PtRh3B4 (space group C222, no. 21)
functional: RPA@r2SCAN
remark: doubtful: the cell and its end members may not have kept one structure
E_mix (ref. PtB and RhB, both I4/mmm): 50.58 meV per atom

Pt3RhB4 (space group C222, no. 21)
functional: RPA@r2SCAN
remark: doubtful: the cell and its end members may not have kept one structure
E_mix (ref. PtB and RhB, both I4/mmm): -16.91 meV per atom